First-principles data

Calculations on KMnO2 [P21/m, #11] with r2SCAN+rVV10 yield a largest atomic magnetic moment of 3.18 μB, a μ_0M_s of 0.00 T and a FM stabilisation energy against the most favourable competing order of -81.4 meV per magnetic atom.
With r2SCAN+U, we obtain for K2NiPdF6 [P4/mbm, #127] a largest atomic magnetic moment of 1.72 μB and a μ_0M_s of 0.00 T.